Calculated properties

FeCuGa2 (#123) (uniaxial strain ε = -2.4% along [001]) was studied in PBEsol, where its orbital magnetic moment μL of the most magnetic species equals 0.064 Bohr magnetons, its elastic strain energy equals 0.494 meV atom⁻¹ and its stress along the uniaxial loading direction (positive for tension) equals -0.698 GPa.
Within PBEsol, FePdS2 (#187) is found to have an orbital magnetic moment μL of the most magnetic species of 0.054 Bohr magnetons.
Mn2CoSi (#139) was studied in LDA, where its orbital magnetic moment μL of the most magnetic species equals 0.014 Bohr magnetons, its Poisson's ratio (Hill) equals 0.297, its isotropic aggregate VP equals 7.331 km s⁻¹, its polycrystalline shear wave velocity equals 3.940 km s⁻¹ and its elastic-constant Debye temperature TD equals 599.9 K.
Fe3GaIn2 (#123) was studied in LDA (remark: doubtful: it relaxed to a cell whose proportions differ from the given one's by over 8%), where its orbital magnetic moment μL of the most magnetic species equals 0.054 Bohr magnetons and its Poisson's ratio (Hill) equals 0.319.